1. La2Zr3O9 (lanthanum zirconium oxide) (#2): DFT (r2SCAN) electronic contribution to the dielectric constant 4.66, min. optical phonon freq. (Γ point) 84 cm-1, highest optical phonon frequency for q → 0 including the nonanalytic term 742 cm-1, average frequency ω_avg of the polar lattice vibrations 198 cm-1
2. α-LiFeO2-type lithium indium oxide: DFT (r2SCAN) electronic contribution to the dielectric constant 3.96, min. optical phonon freq. 130 cm-1, highest optical phonon frequency for q → 0 including the nonanalytic term 672 cm-1, total width Δω of the hyperbolic spectral ranges 444 cm-1
3. NaH (sodium hydride) (#216): DFT (r2SCAN) electronic contribution to the dielectric constant 2.57, min. optical phonon freq. (Γ point) 627 cm-1, highest optical phonon frequency for q → 0 including the nonanalytic term 931 cm-1, average frequency ω_avg of the polar lattice vibrations 627 cm-1
4. MgC2O4 (magnesium oxalate) (#14): DFT (r2SCAN) electronic contribution to the dielectric constant 2.77